Compound, Symmetry, System, Method, Remark, Spin population summed over all H atoms [electrons], Spin population summed over all Hf atoms [electrons], Spin population summed over all O atoms [electrons], Spin population summed over all Y atoms [electrons]
orthorhombic hafnium oxide, "Pca2_1, #29", "substitutional Y impurity at the Hf site complexed with the H interstitial, +1 charge state, S = 1/2, symmetry close to C1", r2SCAN on HSE06 geometries, the electron may be partly the host's own, 0.00, -0.04, 1.04, 0.00